compound & symmetry & case & functional & remark & result & observed \\
\hline
M-Nb2O5 & I4/mmm & -2% uniaxial strain along [110] & r²SCAN+SOC & - & computed bandgap energy 1.71 eV & unstrained Nb2O5 (amorphous): band gap = 3.4 eV \\
Cu$_2$AlBSe$_4$ & Ama2, #40 & - & PET-OMat-S (machine-learned potential) & - & enthalpy of formation -0.31 eV/atom & - \\
AuSb$_3$O$_6$ & P2/m, #10 & - & r²SCAN & doubtful: the gap is so narrow that the bands may be crossed or inverted & computed E$_g$^dir 0.828 eV & - \\
C12H32N2Se9 & C2 & - & HSE06+D3(BJ) & without LO-TO splitting & highest-frequency Γ mode without LO–TO splitting 3390 cm-1 & - \\
NaSnF$_2$Br & P2$_1$/m, #11 & - & PET-MAD-S 1.6 (machine-learned potential) & without LO-TO splitting & highest-frequency Γ mode without LO–TO splitting 415 cm-1 & - \\
Ti2RuNi2Ga5 & P4/mmm & - & PBEsol & - & volume per atom 13.6 Å3/atom & - \\
WTi$_2$Si$_2$C$_5$ & R3m, #160 & - & PET-OMAD-S (machine-learned potential) & - & single-crystal elastic constant C44 34.91 GPa; ν (Hill average) 0.348; polycrystalline longitudinal elastic wave velocity v$_l$ 7.115 km s⁻¹; speed of sound (shear waves, polycrystal) 3.437 km s⁻¹; θ$_D$^el 504.2 K & - \\
Mo10B4AsP & I422 & -1% uniaxial strain along [100] & r²SCAN & - & volume per atom 12.5 Å3/atom & - \\
CrAu$_5$ & C2/m, #12 & - & optB88-vdW & - & enthalpy of formation 0.04 eV/atom & - \\
CeBiO2Te & P21/m & - & PBEsol & - & magnetic moment per atom 0.17 μB per atom & - \\
mercurous fluoride & I4/mmm, #139 & - & PET-OMat-S+D3(BJ) (machine-learned potential) & without LO-TO splitting & highest-frequency Γ mode without LO–TO splitting 327 cm-1 & - \\
AuCuF$_6$ & R$\bar{3}$, #148 & - & PBEsol+DMFT & - & largest long-lived d-shell local moment in the paramagnetic state 0.374 μ_B; largest instantaneous d-shell moment m$_{inst}$ 0.984 μ_B & - \\